Within HSE06, C_i in CaF2 (Fm-3m, No. 225) (chemical potentials referenced to the elemental phases) (remark: a lower state may be missing; not checked against measurements) is found to have a formation energy (E_F = E_g/2) of 7.91 eV, a defect charge state q (E_F at midgap) of 1 e, a formation energy (charge +2, Fermi level at VBM) of -0.60 eV, a formation energy (charge +1, Fermi level at VBM) of 3.19 eV, a formation energy (charge 0, Fermi level at VBM) of 8.00 eV and a formation energy (charge -1, Fermi level at VBM) of 14.80 eV.
Within r2SCAN with HSE06 band edges, Sc on Si's site in α-quartz SiO2 (P3221) (with the pure elements as reservoirs) (remark: not converged with the cell's size; not checked against measurements) is found to have a formation energy (E_F = E_g/2) of 0.40 eV and a defect charge state q (E_F at midgap) of -1 e.
Within r2SCAN with HSE06 band edges, Si on Pb's site in Pb2ZrTiO6 (R3m) (on the 3a site with 9 O neighbours at a mean 2.77 Å, with the pure elements as reservoirs) (remark: not checked against measurements) is found to have a formation energy (E_F = E_g/2) of -1.84 eV and a defect charge state q (E_F at midgap) of 2 e.
Within r2SCAN with HSE06 band edges, Ni_Al in ordered Ga0.125Al0.875N (Cm, No. 8) (ordered alloy, Wyckoff position 2a, coordinated by 4 N at an average distance of 1.90 Å, chemical potentials referenced to the elemental phases) (remark: not checked against measurements) is found to have a formation energy (E_F = E_g/2) of 4.91 eV and a defect charge state q (E_F at midgap) of -1 e.